compound, theory, remark, rate per path of descending the step by exchange (25 °C) [s⁻¹], rate per path of descending the step by exchange (100 °C) [s⁻¹], rate per path of descending the step by exchange (250 °C) [s⁻¹], rate per path of descending the step by exchange (400 °C) [s⁻¹]
"single Cr atom adsorbed at an A-type, square-microfaceted step of Al(111)", transition-state theory on PBEsol with r2SCAN+rVV10's prefactor, "the same calculation in r2SCAN+rVV10 missed its lab check on barriers; the prefactor is assumed, and may be tenfold off; only a scale, as the barrier is under 3 kT", 2.9e+11, 4.3e+11, 6.8e+11, 8.7e+11